At the r²SCAN level, CuPTe3 [P42/mnm] (-1.5% biaxial strain in the (001) plane) shows a strain along the (001) plane normal of 1.556 %.
At the r²SCAN level, Nb₃MoRu₂ [P4/mmm, #123] (ε_biax = +2% in the (001) plane) shows a strain along the (001) plane normal of -1.537 %.
At the r²SCAN level, TaFeGa5 [P4/mmm] (-0.75% biaxial strain in the (001) plane) shows a strain along the (001) plane normal of 0.761 %.
At the r²SCAN level, TiAl3-type Pd3In [I4/mmm] (-1% biaxial strain in the (001) plane) shows a strain along the (001) plane normal of 1.527 %.
According to r²SCAN, Ba₄Co₄SiGe₃ [I4mm, #107] (ε_biax = +1% in the (001) plane) has a strain along the (001) plane normal of -0.844 %.
According to r²SCAN, NbW6Al [P4/mmm] (+2.4% biaxial strain in the (001) plane) has a strain along the (001) plane normal of -2.486 %.
At the HSE level, CdHg₂ZnTe₄ [I-4, #82] (ε_biax = +0.8% in the (001) plane) shows a strain along the (001) plane normal of -1.001 %.
According to r²SCAN, CoPt₃Al₁₂ [P4/mmm, #123] (ε_biax = -0.75% in the (001) plane) has a strain along the (001) plane normal of 0.516 %.
According to r²SCAN, TaNbW6 [P4/mmm] (+3% biaxial strain in the (001) plane) has a strain along the (001) plane normal of -2.065 %.
According to r²SCAN, Pb2CdSnS4 [P4mm] (+0.5% biaxial strain in the (001) plane) has a strain along the (001) plane normal of -0.237 %.
At the r²SCAN level, strontium orthostannate [P4₂/ncm, #138] (ε_biax = +2.4% in the (001) plane) shows a strain along the (001) plane normal of -1.912 %.
At the r²SCAN level, Sr₃Zn [P4/mmm, #123] (ε_biax = +3% in the (001) plane) shows a strain along the (001) plane normal of -2.695 %.
At the HSE level, MgZnHg₂Te₄ [I-42m, #121] (ε_biax = +2% in the (001) plane) shows a strain along the (001) plane normal of -2.622 %.
At the r2SCAN+D3(BJ) level, Ca₃Fe₂O₅Br₂ [I4/mmm, #139] (ε_biax = -4.5% in the (001) plane) shows a strain along the (001) plane normal of 4.914 %.
According to r²SCAN, TaMo₂B₂ [P4/mbm, #127] (ε_biax = +0.8% in the (001) plane) has a strain along the (001) plane normal of -0.467 %.
At the GGA-PBEsol level, Mn₂CoGe [P4/mmm, #123] (ε_biax = +3% in the (001) plane) shows a strain along the (001) plane normal of -3.061 %.